Simulation summary

| Compound | Space group | Case | Theory | Remark | Result |
|---|---|---|---|---|---|
| lanthanum disilicide (LaSi2) | I41/amd | nitrogen–vacancy defect pair (N_i–v_La) | r2SCAN + defect scattering theory | not checked against measurements | direction-averaged residual resistivity per atomic percent in the dilute limit 28.4 μΩ cm per at.%; residual resistivity increase per at.% of defects along [100], dilute limit 28.0 μΩ cm per at.%; residual resistivity increase per at.% of defects along [001], dilute limit 29.4 μΩ cm per at.% |
| the reactant complex of the gas-phase protolysis Al(C2H5)2(NH2) + NH3 → Al(C2H5)(NH2)2 + C2H6 | - | singlet | PW6B95-D3(BJ)//ωB97X-D3(BJ) | not checked against measurements | ΔH(298 K) relative to separated reactants -81.6 kJ/mol |
| vacuum-separated Hf0.5Zr0.5O2 (101) slab containing 8 cation planes and constructed from the non-centrosymmetric orthorhombic structure (space group Pca2_1) | - | P along c, Hf and Zr ordered on alternate planes, F substituted for 3 O per 37 Å² on each face, 2 F per O removed | PBEsol on r2SCAN+rVV10 geometries | not checked against measurements; includes the effect of the field from its faces' net charge; it may have no barrier to the lower form; only metastable | excess energy normalised to surface area, averaged over both sides, taking the crystal and free HF and H2O at 0 K as zero -0.784 J/m²; energy with respect to the bulk monoclinic (P21/c) phase and isolated HF and H2O molecules at 0 K -169.8 meV per cation |
| monoclinic hafnium(IV) oxide | - | aluminum–niobium defect pair (Al_Hf–Nb_Hf), charge -1, spin 1/2, about C1 symmetry, nucleus: O with 1 Nb at 2.02 Å and 2 Hf at 2.08 to 2.12 Å, 2.02 Å from the atom with the most spin | r2SCAN on HSE06 geometries | - | ¹⁷O C_Q -1.28 MHz; integrated spin magnetization in the atom's Voronoi volume 0.028 electrons |
| rhodium aluminide (RhAl) | Pm-3m | Os dissolved, chemical-potential range limited by precipitation of the pure elements or by vacancies forming spontaneously, without other compounds as competing phases | optB86b-vdW on r2SCAN geometries | the same calculation in r2SCAN missed its lab check; this route is in doubt | activation energy for Al-vacancy-mediated diffusion at equilibrium under Rh-rich conditions, referenced to the most stable site 3.34 eV; Q (V_Al mechanism, equilibrium, Al-rich, from the most stable site) 8.53 eV |
| Ni(CO)2* → Ni(CO)* + CO* on Al-terminated Ni2Al3(10-11) | - | - | rev-vdW-DF2 | this method puts whole depositions too far uphill | ΔE of reaction with adsorbates at infinite separation 0.27 eV |
| interstitial Y in amorphous TiN | - | atom relaxed after insertion at the largest voids, unweighted mean over sites | PBEsol on r2SCAN geometries | the same calculation in r2SCAN missed its lab check; a learned potential made the glass; an estimate, as the glass settled further at some sites; single hops understate the barrier to diffusion | saddle-point solution energy of the lowest-barrier hop vs. bulk Y 1.41 eV |
| sixfold-coordinated site on GaF3(01-12) | - | reaction GaBr2* + F* + HBr(g) → GaBr3* + HF(g) at a top Ga atom (originally bonded to 6 F), 2.01 nm² surface cell | HSE06-D3(BJ)//r2SCAN+rVV10 | not checked against measurements; a state may be metastable | reaction energy ΔE for taking up the ligand 0.58 eV |